{"compound": "BiSn4La3", "space_group": "#140", "method": "r2SCAN", "shear modulus μ [GPa]": 26.7, "E-modulus [GPa]": 68.9, "Poisson's ratio": 0.29, "density [g/cm³]": 7.49, "bulk modulus (K) [GPa]": 55.0, "universal anisotropy index A^U": 0.12}